Calculated properties

Formula; System; Functional; Remark; Result
a Si vacancy near the interface of SiO2 on Si0.75Ge0.25(110) strained to Si; 0.8 Å into the Si0.75Ge0.25 from interface 1, at a site bonded to 1 O + 3 Si; HISS; "one site in one model; one charge is only metastable; includes a wider rearrangement of the stack; not converged with the cell's size; the same calculation in HSE06 missed its lab check"; ε(+2/+1) − E_VBM, Si₀.₇₅Ge₀.₂₅ -0.36 eV
Ge vacancy near the interface of pseudomorphic Si on Si0.75Ge0.25(001); Si₀.₇₅Ge₀.₂₅ side of interface 1, depth 2.1 Å, 4 Si first neighbours; TASK; "one site in one model; a nearby site is lower; a lower state of another sort isn't counted; the same calculation in HSE06 missed its lab check"; "ε(0/-1) − E_VBM, Si₀.₇₅Ge₀.₂₅ 0.39 eV; ε(-1/-2) − E_VBM, Si₀.₇₅Ge₀.₂₅ 0.47 eV"